Ru(0001)-(2×2) with 0.25 ML of O in hcp sites, surface O atom (bonded to Ru, and to Si of the adsorbate; 0.8 Å above the adsorbate-free surface's top heavy atom) beside reacted SiH2(NMe2)2 (split into C4H12N2Si (on O and Ru) and 2 × H (on Ru)), coverage = 0.99/nm2; r2SCAN+rVV10 (remark: other products may be lower); d_O-Ru: 2.02 Å; surface–adsorbate O–Si bond length: 1.62 Å
bare Ir(111), O atom (in O3Ru; bonded to Ru, and to Ir of the surface; one of 2 alike) of reacted RuO4 (split into O3Ru (on Ir) and O (on Ir)), coverage 0.98 per nm²; r2SCAN+rVV10 (remark: other products may be lower); d_O-Ru: 1.82 Å; adsorbate–surface O–Ir bond length: 1.98 Å; vertical offset Δz from the highest non-H atom of the pre-adsorption surface: 2.1 Å
amorphous SiO2 with 2.1 OSiMe3 and 2.1 OH per nm², O atom (in O4Ru; bonded to Ru; one of 2 alike) of reacted RuO4 (turned into CH3O4Ru (with CH3 from the slab, on Si)), coverage = 0.69/nm2; r2SCAN+rVV10 (remark: one small patch, and a learned potential made the glass; the surface is metastable, as it has a lower form; other products may be lower); d_O-Ru: 1.68 Å; vertical offset Δz from the highest non-H atom of the pre-adsorption surface: -0.2 Å